Computed values

formula  space group  method  result
tetragonal Hf4TiN5  I4/m, tetragonal  r2SCAN meta-GGA  B0 271 GPa
tetragonal Ta3Ru5B2  P4/mbm, tetragonal  r2SCAN meta-GGA  N_5d(EF) of Ta in states/(eV·Ta atom) 0.26; N_4d(EF) of Ru in states/(eV·Ru atom) 0.080; N_2p(EF) of B in states/(eV·B atom) 0.008
tetragonal Y5Fe2Ag  I4/mcm, tetragonal  r2SCAN meta-GGA  rigidity modulus 17.2 GPa; E-modulus 46.7 GPa; Poisson ratio 0.36; density 5.45 g/cm³; bulk modulus B 54.2 GPa; universal anisotropy index (5G_V/GR + KV/KR − 6) 0.25
hexagonal Zr9W4B  P63/mmc, hexagonal  r2SCAN meta-GGA  DOS(EF) 0.71 per eV per atom